Calculated properties

1. MnSc2TeO8 in Cmmm, at 300 K: r2SCAN+U median free path (heat carriers) 58 nm, median speed (heat carriers) 3.9 km/s, median lifetime (heat carriers) 14 ps
2. RbScCr2O8 in C2/m, holes: r2SCAN+SOC highest power factor over relaxation time (300 K) 8.9 ×10¹⁰ W/(m K² s), highest power factor over relaxation time (600 K) 15 ×10¹⁰ W/(m K² s), highest power factor over relaxation time (900 K) 16 ×10¹⁰ W/(m K² s)